Calculated properties

Calculations on a complex of a F substitutional on O and a N substitutional on O in bixbyite indium oxide (Ia3̄) (charge 0, C1 symmetry) with HSE06 at r2SCAN's lattice yield a mean N–In distance (defect N to 4 In neighbours) of 2.135 angstrom and a mean F–In distance (defect F to 3 In neighbours) of 2.271 angstrom.